At the r2SCAN level, the (100) surface of Bi4Si3O12 in I-43d shows a surface energy of 1.00 J/m². According to r2SCAN, the (10-11) surface of hP12-WB2 in P63/mmc has a surface energy of 2.72 J/m². At the r2SCAN level, MoSn15Ge16Si31N(111) in P1 shows a surface energy of 1.08 J/m². At the PBEsol level, Cu2NiAl(112) in I4/mmm (spin polarization neglected) shows a surface energy of 1.71 J/m². At the r2SCAN level, alpha′-FeCo(110) shows a surface energy of 2.67 J/m². At the r2SCAN+rVV10 level, RbDy2CuS4(130) in Cmcm shows a surface energy of 0.62 J/m². According to r2SCAN, V7FeB8(001) in Pmm2 has a surface energy of 3.24 J/m². According to r2SCAN, ZrN(10-12) in P63/mmc has a surface energy of 2.07 J/m². At the r2SCAN level, Zr2Sn(010) in Pnma shows a surface energy of 1.63 J/m². At the r2SCAN level, Ta7B2C6(10-13) in P-3m1 shows a surface energy of 2.06 J/m². At the r2SCAN level, NiGaSn(221) in Cmce (spin polarization neglected) shows a surface energy of 0.82 J/m². At the r2SCAN level, BiCdSbO6(0001) in P312 shows a surface energy of 0.62 J/m².